Calculated properties

Calculations on ordered GaAs0.5Sb0.5 [P3m1, #156] (under 4 GPa) with r2SCAN0 yield a calculated bandgap of 1.1 eV. In the lab, GaAs0.5Sb0.5 (alloy, F-43m) at ambient pressure shows a band gap of 0.81 eV.
Calculations on KNaTl2I4 [P2/m, #10] with HLE16 yield a calculated bandgap of 4.5 eV.
Calculations on Ge2Sn5Si [Cmm2] (+3% biaxial strain in the (001) plane) with MS2 yield a calculated bandgap of 0.0 eV.
With HSE06, we obtain for HfThCl8 [I-4m2, #119] (under biaxial strain of +1.5% in the (110) plane) a calculated bandgap of 4.7 eV.
With HSE06, we obtain for CdZnS2 [P-4m2] (+1.6% uniaxial strain along [001], other dimensions held) a calculated bandgap of 2.3 eV.
With evGW0@PBEsol, we obtain for Be2CuGaS4 [I-42m, #121] a calculated bandgap of 3.5 eV.
Calculations on NaBaAgSnS4 [I-4, #82] with HSE06 yield a calculated bandgap of 2.3 eV.
Calculations on Pb4Se2TeS [Cm] with HSE06 yield a calculated bandgap of 1.0 eV.